Calculated properties

a-SiO2 (4.1 OH/nm²), reaction EtSH → SEt* + H* (by S-H scission, opening one of the surface's Si-O bonds; EtSH = ethanethiol), 1.45 nm² cell by r2SCAN+rVV10 (remark: this method missed its lab check on barriers; a lower path may exist; one patch of a glass that a learned potential made; the slab has a lower form) → activation barrier relative to the adsorbed state 1.77 eV, apparent activation energy relative to the separated reactants 0.97 eV